rev-vdW-DF2 predicts that Hf2InN (P63/mmc) has a formation energy from the elements of -1.1 eV per atom. HSE06+BSE gives COSe (R3m, no. 160) (at the lattice parameters of COS) a lowest direct exciton binding energy of 3.089 eV and an optical gap (lowest bright exciton) of 4.245 eV. mBEEF gives Sn₃Ge₂Pb (I4̄m2, no. 119) an atomic volume of 32 Å3/atom. DFT (r2SCAN) gives Ti₃SiC (Pm3̄m, no. 221) (remark: without LO-TO splitting) a highest-frequency Γ mode without LO–TO splitting of 704 cm-1. DFT (r2SCAN) predicts that VFe₃ (Pm3̄m, no. 221) (+1% axial strain in the [111] direction) (remark: doubtful) has a lattice parameter a of 3.623 Å, a crystal density of 7.633 g cm⁻³, a mean nearest-neighbor separation of 2.545 Å, a distance from vanadium to the closest atom in its first coordination shell of 2.545 Å, a largest V–ligand distance in the first coordination shell of 2.578 Å and an average strain perpendicular to the loading direction of -0.898 %. DFT (PBEsol) gives SrPtO₃ (Imma, no. 74) an atomic volume of 12 Å3/atom. RPA@r2SCAN predicts that Li₂SnF₆ (P3̄1m, no. 162) has a formation energy from the elements of -2.9 eV per atom. DFT (r2SCAN) gives SrPbCu2O2Te2 (P3m1) (remark: doubtful: it includes the strain energy of another functional's geometry) a formation energy from the elements of -1.0 eV per atom.